Computed values

| Compound | Space group | System | Theory | Remark | Result |
|---|---|---|---|---|---|
| monoclinic ZrO2 | P21/c | C on O's site next to Ga on Zr's site, charge 0, spin 1/2, on the O site with 3 Zr at a mean 2.09 Å, about C1 symmetry, nucleus: Zr with 7 O at 2.04 to 2.35 Å, 3.32 Å from the atom with the most spin | r2SCAN on HSE06 geometries | this charge is never the stable one; the isotropic part is numerically unsure by about 3 MHz; the isotropic part lacks core polarization; in a test radical the isotropic part was over 25% off the all-electron value | a_iso(⁹¹Zr) -7.40 MHz |
| rutile TiO2 with 1 Ti replaced by Ga and 1 by V in a supercell of 16 formula units | - | lowest-energy configuration found, relaxed at zero stress, space group Cm, ideal rutile axes a ≤ b, single domain, clamped, 0 K | PBEsol | the same calculation in r2SCAN+rVV10 missed its lab check; the cell is polar, so this may be a frozen ferroelectric's response; undoped rutile TiO2 comes out much too soft | average static dielectric constant 244; total (electronic + ionic) dielectric constant along a 224; zero-frequency dielectric constant for E ∥ b 224; static relative permittivity along the c axis 283 |